r2SCAN run on YRuRh₂C in P4/mmm, no. 123 finished: interband imaginary permittivity ε″ at 0.5 eV = 16, interband imaginary permittivity ε″ at 0.75 eV = 15, interband imaginary permittivity ε″ at 1 eV = 19, interband imaginary permittivity ε″ at 1.25 eV = 18, interband imaginary permittivity ε″ at 1.5 eV = 20, interband imaginary permittivity ε″ at 2 eV = 25